DFT results

[HISS] O vacancy plus added NH near the interface between amorphous HfO2 and the amorphous InGaZn4O7 beneath it, 0.2 angstroms inside the HfO2 (amorphous) from interface 1 (remark: one site in one model; a metastable level in HSE06; the glass itself may hold the carrier; the passivant doesn't stay bonded at the defect; includes a wider rearrangement of the stack; the same calculation in HSE06 missed its lab check): Fermi level above the amorphous InGaZn4O7 VBM at which charge states +3 and +2 have equal formation energy = 2.90 eV, Fermi level above the amorphous InGaZn4O7 VBM at which charge states +2 and +1 have equal formation energy = 3.35 eV
[r²SCAN] N-decorated O vacancy near the interface of amorphous Al2O3 on amorphous InGaZn4O7, 1.0 angstroms inside the InGaZn4O7 (amorphous) from interface 1 (remark: one site in one model; a metastable level in HSE06; the glass itself may hold the carrier; the same calculation in HSE06 missed its lab check): Fermi level above the amorphous InGaZn4O7 VBM at which charge states 0 and -1 have equal formation energy = 0.55 eV